| Compound | Symmetry | Functional | Mixing energy relative to Cs2CuAuCl6 and Rb2CuAuCl6 in the I4/mmm structure [meV atom⁻¹] |
|---|---|---|---|
| CsRbCuAuCl6 | No. 119 | DFT-PBEsol | 0.916 |